Calculations on F_O–Ti_Hf in HfSiO4 [I41/amd] (charge 0, Cs symmetry, atom: the defect's F, with 1 Si and 1 Hf as neighbours) with DFT (r2SCAN) yield an angle at the fluorine atom between its bonds to Si and Hf of 167 degrees.